{"formula": "Bi3Se3O", "sg": "P6_3/m", "xc": "PBEsol", "E_form [eV/atom]": -0.5}